Computed values

Formula  Space group  Case  Method  Result
Co3 Ni1 Si8  #221  -  r2SCAN meta-GGA  phonon-limited resistivity at 300 K along the most conductive direction (r2SCAN, with any spin-orbit correction) 8.55 μΩ cm
Mo4 Ti1  #87  spin-orbit: if heavy  r2SCAN meta-GGA  phonon-limited resistivity at 300 K along the most conductive direction (r2SCAN, with any spin-orbit correction) 6.89 μΩ cm; maximum-to-minimum directional resistivity ratio from r2SCAN with any spin-orbit coupling correction 1.18; phonon-limited resistivity at 77 K from the Ziman formula (r2SCAN, including any spin-orbit correction) 0.79 μΩ cm; temperature coefficient of the phonon-limited resistivity at 300 K (r2SCAN, with any spin-orbit correction) 0.387 % per K; Drude relaxation time at 300 K (r2SCAN, with any spin-orbit correction) 15.7 fs; ω_p (r2SCAN + SOC correction, if any) 6.38 eV
LaRh2Si2  I4/mmm  -  r2SCAN meta-GGA  phonon-limited resistivity at 300 K along the most conductive direction (r2SCAN, with any spin-orbit correction) 15.46 μΩ cm
Ba1 Mg5 Pd2  #71  -  r2SCAN meta-GGA  phonon-limited resistivity at 300 K along the most conductive direction (r2SCAN, with any spin-orbit correction) 12.56 μΩ cm
C3 Ge2 Ti5  #166  spin-orbit: if heavy  r2SCAN meta-GGA  phonon-limited resistivity at 300 K along the most conductive direction (r2SCAN, with any spin-orbit correction) 13.39 μΩ cm; maximum-to-minimum directional resistivity ratio from r2SCAN with any spin-orbit coupling correction 3.71; phonon-limited resistivity at 77 K from the Ziman formula (r2SCAN, including any spin-orbit correction) 2.33 μΩ cm; temperature coefficient of the phonon-limited resistivity at 300 K (r2SCAN, with any spin-orbit correction) 0.403 % per K; Drude relaxation time at 300 K (r2SCAN, with any spin-orbit correction) 17.3 fs; ω_p (r2SCAN + SOC correction, if any) 4.00 eV
ScCuIn2  I4/mmm  -  r2SCAN meta-GGA  phonon-limited resistivity at 300 K along the most conductive direction (r2SCAN, with any spin-orbit correction) 11.46 μΩ cm
Ba3Nb4O12  Im-3m  -  r2SCAN meta-GGA  phonon-limited resistivity at 300 K along the most conductive direction (r2SCAN, with any spin-orbit correction) 19.03 μΩ cm
Ge1 S3 Sc6  #11  -  r2SCAN meta-GGA  phonon-limited resistivity at 300 K along the most conductive direction (r2SCAN, with any spin-orbit correction) 130.58 μΩ cm
N1 Zr4  #164  spin-orbit: if heavy  r2SCAN meta-GGA  phonon-limited resistivity at 300 K along the most conductive direction (r2SCAN, with any spin-orbit correction) 64.73 μΩ cm; maximum-to-minimum directional resistivity ratio from r2SCAN with any spin-orbit coupling correction 1.67; resistivity due to phonon scattering at 77 K, calculated with Ziman's formula 13.07 μΩ cm; temperature coefficient of the phonon-limited resistivity at 300 K (r2SCAN, with any spin-orbit correction) 0.363 % per K; Drude relaxation time at 300 K (r2SCAN, with any spin-orbit correction) 4.5 fs; ω_p (r2SCAN + SOC correction, if any) 3.81 eV
Ba5 La1 O6  #12  -  r2SCAN meta-GGA  phonon-limited resistivity at 300 K along the most conductive direction (r2SCAN, with any spin-orbit correction) 37.85 μΩ cm
Mg2 Sc3 Zr1  #123  -  r2SCAN meta-GGA  phonon-limited resistivity at 300 K along the most conductive direction (r2SCAN, with any spin-orbit correction) 35.71 μΩ cm
Al1 Ge1 Sc1  #63  -  r2SCAN meta-GGA  phonon-limited resistivity at 300 K along the most conductive direction (r2SCAN, with any spin-orbit correction) 16.05 μΩ cm
Ca1 La1 Zn10  #47  -  r2SCAN meta-GGA  phonon-limited resistivity at 300 K along the most conductive direction (r2SCAN, with any spin-orbit correction) 13.62 μΩ cm
Pr2C2H  C2/c  -  r2SCAN meta-GGA  phonon-limited resistivity at 300 K along the most conductive direction (r2SCAN, with any spin-orbit correction) 53.84 μΩ cm